According to r2SCAN, tetragonal BeAl2S4 in I-42m has a magnetic moment per atom of 0.00 μ_B/atom. According to r2SCAN, C14 Laves phase KPb2 has a magnetic moment per atom of 0.00 μ_B/atom. At the r²SCAN+rVV10 level, cubic Na2BeI4 in Fd-3m shows a magnetic moment per atom of 0.00 μ_B/atom. At the r2SCAN level, monoclinic Na2ZrTeO6 in P2_1/c shows a magnetic moment per atom of 0.00 μ_B/atom. According to r²SCAN+rVV10, monoclinic SICl2 in C2/m has a magnetic moment per atom of 0.00 μ_B/atom. According to r²SCAN+rVV10, AsTeBr in C2/m has a magnetic moment per atom of 0.00 μ_B/atom. At the r²SCAN+rVV10 level, hexagonal BaCuAs in P6_3/mmc shows a magnetic moment per atom of 0.00 μ_B/atom. At the r2SCAN level, monoclinic NaBiSn2Te4 in C2/m shows a magnetic moment per atom of 0.00 μ_B/atom. At the r2SCAN level, orthorhombic TaNiH2 in Cmcm shows a magnetic moment per atom of 0.00 μ_B/atom. At the r2SCAN level, monoclinic CuScS2 in P2_1/m shows a magnetic moment per atom of 0.00 μ_B/atom. At the HSE06 level, zircon-type ScPO4 in I41/amd shows a magnetic moment per atom of 0.00 μ_B/atom. At the r2SCAN level, tetragonal Pt5GaBi in P4/mmm shows a magnetic moment per atom of 0.00 μ_B/atom. At the r2SCAN level, rhombohedral KSnCl3 in R3c shows a magnetic moment per atom of 0.00 μ_B/atom. According to r²SCAN+rVV10, KBr2Cl in P2/m has a magnetic moment per atom of 0.00 μ_B/atom. According to r2SCAN, CsCl-type TlBr in Pm-3m has a magnetic moment per atom of 0.00 μ_B/atom. At the r2SCAN level, monoclinic K6Si2O7 in P2_1/c shows a magnetic moment per atom of 0.00 μ_B/atom. At the r2SCAN level, monoclinic La4BC5 in P2/m shows a magnetic moment per atom of 0.00 μ_B/atom. According to r2SCAN, hexagonal Sc2CBr in P6_3/mmc has a magnetic moment per atom of 0.00 μ_B/atom. According to r2SCAN, tetragonal Tm2CuO4 in I4/mmm (remark: 4f moments left out) has a magnetic moment per atom of 0.00 μ_B/atom. According to r²SCAN+U, Sr2MgMoO6 double perovskite in P2_1/c has a magnetic moment per atom of 0.00 μ_B/atom. At the r2SCAN level, alpha-GaPO4 in P3121 shows a magnetic moment per atom of 0.00 μ_B/atom. At the r²SCAN+rVV10 level, hexagonal LuHg2 in P6/mmm shows a magnetic moment per atom of 0.00 μ_B/atom. According to r²SCAN+rVV10, Pd3Se in I-42m has a magnetic moment per atom of 0.00 μ_B/atom. According to rev-vdW-DF2, trigonal K2MgRuH6 in P-3m1 has a magnetic moment per atom of 0.00 μ_B/atom.